Calculated properties

compound	space group	case	functional	remark	result
the aqueous cleavage of the Si-O bond of Si(CH3)F2-OSiH3 (a cluster model of a low-k organosilicate) by OH⁻	-	3 further explicit waters, etchant at 1 mol/L, associative path	B3LYP-D4/C-PCM	this method missed its lab check	Gibbs energy rise at 25 °C (between the two points that set ωB97M-V's barrier) 42.0 kJ/mol
ZB gallium arsenide	-	Fe in an interstitial position, most stable configuration of each charge state	DFT-r2SCAN	-	lowest principal value of the elastic dipole (positive if it expands the crystal) (charge +1, Fermi level at the valence band top) 3.5 eV; middle principal value of the elastic dipole (positive if it expands the crystal) (charge +1, Fermi level at the valence band top) 3.5 eV; highest principal value of the elastic dipole (positive if it expands the crystal) (charge +1, Fermi level at the valence band top) 5.0 eV
Hf-for-Cu substitution in amorphous Cu$_{50}$Ta$_{50}$	-	sample mean, one value per site	DFT-r2SCAN	not checked against measurements; a learned potential made the glass; only 2 sites gave a value	substitution energy (against bulk Hf and bulk Cu) 0.60 eV
hexagonal lanthanum oxide	-	pair made of O-site F and a La vacancy defect, charge -3, spin 1/2, on the O site with 4 La at a mean 2.39 Å, about Cs symmetry, nucleus: La with 6 O at 2.38 to 2.73 Å and 1 F at 2.48 Å, with the most spin, mean of 2 alike	DD-PBE0 on HSE06 geometries	hardly checked against measurements for such a metal; the orbital term is left out, and may be large; the isotropic part lacks core polarization	isotropic ¹³⁹La hyperfine coupling a -6.85 MHz; axial ¹³⁹La hyperfine coupling b (A∥ = a + 2b) 5.85 MHz
In-Ga-Zn oxide (amorphous, 5:1:6 metal atomic ratio)	-	O atom (neighbours Zn at 1.93 Å (which has 4 O), Zn at 1.94 Å (4 O), Ga at 2.02 Å (5 O), In at 2.25 Å (6 O)), defect-free, melt-quenched sample 6, broadened by 1 eV, energy scale aligned to the experimental peak of ZnO	LAK with a full core hole on r²SCAN geometries	not checked against measurements; a learned potential made the glass	peak cross-section of the O K-edge absorption (1st of 2 peaks) 0.96 Mb; peak cross-section of the O K-edge absorption (2nd of 2 peaks) 0.88 Mb
MgAl2O4 spinel	Fd-3m	Li on Al's site	DD-RSH-CAM	the host's gap may be too wide	transition level above valence band (-1/-2) 3.43 eV; transition level below conduction band (-1/-2) 5.81 eV
InAs (F-43m) with Tl on 1.56% of the In sites (2.8×10²⁰ cm⁻³)	-	periodic array of neutral dopants, at the undoped r2SCAN+rVV10 lattice, no spin-orbit coupling	TASK on r²SCAN geometries	not checked against measurements	theoretical band gap of the undoped host 0.655 eV; theoretical gap between the doped cell's filled and empty bands (at the sampled k-points) 0.617 eV
the reaction Al(N(CH3)2)(acac)* → Al(acac)* + N(CH3)2* on Al/Ru-terminated RuAl(110)	-	acac: acetylacetonate	harmonic transition-state theory on rev-vdW-DF2	this method missed its lab check on barriers	log10 of the forward rate constant in s⁻¹ (200 °C) 3.8; log10 of the forward rate constant in s⁻¹ (300 °C) 5.2; log10 of the forward rate constant in s⁻¹ (400 °C) 6.3; log10 of the backward rate constant in s⁻¹ (300 °C, per site at unit coverages) 9.6
baddeleyite-type hafnium oxide	-	pair made of Hf-site Sn and Li in an interstitial position, most stable configuration of each charge state	DFT-HSE06	not checked against measurements	transition level above the valence band top at a hydrostatic volume change of -1.5% (+1/-1) 4.415 eV; transition level above the valence band top at a hydrostatic volume change of +1.5% (+1/-1) 4.162 eV; transition level above the valence band top at -2% biaxial strain in the (001) plane (+1/-1) 4.602 eV; transition level above the valence band top at +2% biaxial strain in the (001) plane (+1/-1) 3.999 eV; transition level above the valence band top at -1% strain under uniaxial stress along [100] (+1/-1) 4.339 eV; transition level above the valence band top at +1% strain under uniaxial stress along [100] (+1/-1) 4.218 eV
AlN(10-10), with one NH2 on each top Al and one H on each top N	-	surface N atom (bonded to 2 H and Al, and to Al of the adsorbate; donating 2 H bonds to N; level with the adsorbate-free surface's top heavy atom; one of 2 alike) beside the adsorbed product of the step N-AlMe(OiPr)* + N2H4 → N-Al(OiPr)(NHNH2)* + CH4 (earlier: AlMe2(OiPr) monomer binds at N-H and loses Me as CH4), coverage 1.08 per nm²	HSE06 ΔSCF on r²SCAN+rVV10 geometries	its lab check passed, but had no case like this; the product may have lower forms	core-level N 1s binding energy (from the vacuum level of the adsorbate-free surface, calibrated to one measured line) 402.32 eV; core-level N 1s binding-energy shift (relative to the substrate's own line) 1.38 eV
thermal ALD of Mo3Si on Si-terminated Mo3Si(110) from Mo(PF3)6, then SiH3N(CH3)2	-	doses: 10 Pa for 2 s then 100 Pa for 10 s, with 5 s purges	a mean-field microkinetic model on r²SCAN+rVV10//rev-vdW-DF2 (worse than guessing on published processes)	this model missed its lab check; saturation is unsure, as dense layers rebuild the surface; no growth of Mo3Si, with solid C favoured; that may be false, as this functional puts deposition too far uphill	net Mo growth per cycle (200 °C) 0.00 atoms/nm²; net Si growth per cycle (200 °C) 0.00 atoms/nm²
silicon (Si)	Fd$\bar{3}$m	Re on Si's site at the 30° Shockley partial, Burgers vector 1/6⟨112⟩, line along ⟨110⟩, glide plane (111), core structure: glide set, with its core atoms paired along the line, one defect per 15.4 Å of line	DFT-r2SCAN	this method missed its lab check	binding energy to the dislocation (positive if they attract, charge -1) 0.32 eV; binding energy to the dislocation (positive if they attract, charge 0) 0.38 eV